First-principles data

HfSiO4 in I41/amd, P on Si's site next to interstitial H, charge -1, spin 1/2, about C1 symmetry, nucleus: Hf with 8 O at 2.09 to 2.33 Å, 3.76 Å from the atom with the most spin by DD-PBE0 on HSE06 geometries (remark: this charge is never the stable one; the isotropic part lacks core polarization) => isotropic hyperfine coupling constant of ¹⁷⁷Hf 13.8 MHz, dipolar ¹⁷⁷Hf hyperfine coupling constant T (A∥ = a_iso + 2T) 1.47 MHz
HfO2 (hafnium(IV) oxide) in No. 29, W_Hf center, charge -1, spin 3/2, about C1 symmetry, nucleus: Hf with 7 O at 2.04 to 2.23 Å, 3.41 Å from the atom with the most spin by HSE06 (remark: hardly checked against measurements for such a metal; the electron may be partly the host's own; the isotropic part lacks core polarization) => isotropic hyperfine coupling constant of ¹⁷⁷Hf 4.14 MHz, dipolar ¹⁷⁷Hf hyperfine coupling constant T (A∥ = a_iso + 2T) 0.19 MHz
ordered Hf0.5Zr0.5O2 in No. 7, F_O-Al_Hf complex, polar orthorhombic phase, Hf and Zr in alternate (001) planes, charge -1, spin 1/2, on the O site with 2 Hf and 1 Zr at a mean 2.11 Å, about C1 symmetry, nucleus: Hf with 7 O at 2.06 to 2.33 Å, 3.26 Å from the atom with the most spin by DD-PBE0 on HSE06 geometries (remark: hardly checked against measurements for such a metal; the isotropic part lacks core polarization) => isotropic hyperfine coupling constant of ¹⁷⁷Hf -8.96 MHz, dipolar ¹⁷⁷Hf hyperfine coupling constant T (A∥ = a_iso + 2T) 2.22 MHz